DFT results

Crystal & System & Functional & Remark & Binding energy (positive if bound) relative to interstitial F 5.2 Å into the amorphous HfO2 (Fermi level at the VBM of amorphous HfO2) [eV] & Binding energy (positive if bound) relative to interstitial F 5.2 Å into the amorphous HfO2 (Fermi level at mid-gap of amorphous HfO2) [eV] \\
\hline
F-decorated O vacancy near the interface of amorphous HfO$_{2}$ on amorphous Al$_{2}$O$_{3}$ & 0.1 Å into the amorphous Al2O3 from interface 1 & HSE & one site in one model; the defect moves or rebonds away from this site; a lower structure may be missing; includes a wider rearrangement of the stack; not checked against measurements & -0.07 & -0.07 \\